Calculated properties

| crystal | space group | case | theory | remark | result |
|---|---|---|---|---|---|
| L12 VPd₃ | - | +2.25% uniaxial strain along [111], other dimensions held | r²SCAN | not the ground state; without LO-TO splitting | top optical phonon 211 cm⁻¹ |
| LiHfIrGe | F4̄3m, No. 216 | +3% shear strain between [001] and [110] | r²SCAN | - | theoretical band gap 1.35 eV |
| PbSi6C2Ge5 | R3m | - | N12 | - | energy of formation 0.37 eV per atom |
| ScCoPtAg | Pmmm, No. 47 | - | HSE06 | - | net moment 0.38 μB per atom |
| Sc₄Au₃Tl | R3̄m, No. 166 | at 3 GPa | PBEsol | - | density of states within about 0.2 eV of the Fermi level 0.854 states/eV per atom |
| PdInNiSn₂ | P3m1, No. 156 | on the lattice of PdAuNiSn2 | PBEsol | without LO-TO splitting | top optical phonon 195 cm⁻¹ |
| Sc₈Zr₂ZnHg | I4/mmm, No. 139 | -1% uniaxial strain along [110] | HSE12s | - | theoretical band gap 0.00 eV |
| CaPdP | P6₃/mmc, No. 194 | - | PBEsol | - | lowest optical phonon at the zone centre (negative if imaginary) 73.91 cm⁻¹; resistivity from phonons at 300 K (in the basal plane) 21.60 μΩ cm; electron-phonon coupling constant λ 0.665; electrons' mean free path at 300 K 4.411 nm |
| half-Heusler ZrPtSn | - | - | PBE0 | - | theoretical smallest direct gap 2.804 eV |
| Sc₃Hf | Immm, No. 71 | - | BEEF-vdW | - | volume 23.5 Å³ per atom |
| GeSi₂ | I4̄m2, No. 119 | -1% biaxial strain in the (001) plane | r²SCAN | - | strain normal to the (001) plane 0.725 % |
| Nb₂S | P4/nmm, No. 129 | - | rVV10 | - | volume 17.9 Å³ per atom |
| In₂B₂O₄SeS | Cm, No. 8 | - | r²SCAN | - | density 4.022 g/cm³; mean distance to the nearest neighbour 1.734 Å; lattice constant a 18.13 Å; lattice constant b 4.521 Å; lattice constant c 4.328 Å; β of the conventional cell 97.23 ° |
| Mg₂YAg | F4̄3m, No. 216 | - | SevenNet-l3i5 (machine-learned potential) | - | longitudinal speed of sound in a polycrystal 3.950 km/s; transverse speed of sound in a polycrystal 2.037 km/s; elastic Debye temperature 239.9 K |
| Ga₄AsP₃ | Amm2, No. 38 | - | PBEsol | - | volume 21.9 Å³ per atom |
| CuGeAsTe | R3m, No. 160 | - | r²SCAN | without LO-TO splitting | top optical phonon 246 cm⁻¹ |